Simulation summary

gaseous GeH3Cl⁻ (doublet, anion of: chlorogermane) was studied in ωB97X-D3(BJ), where its highest Hirshfeld spin population among the hydrogen atoms equals 0.12 and its integrated spin density on the Cl atom (Hirshfeld partitioning) equals 0.21. Within ωB97X-D3(BJ), gaseous SiH3Br⁻ (doublet, anion of: bromosilane) (remark: the ion is at best metastable) is found to have a highest Hirshfeld spin population among the hydrogen atoms of 0.10 and an integrated spin density on the Br atom (Hirshfeld partitioning) of 0.22.